First-principles data

1. TiZn2Sn [P4/mmm]: r2SCAN meta-GGA volume 16.6 Å³ per atom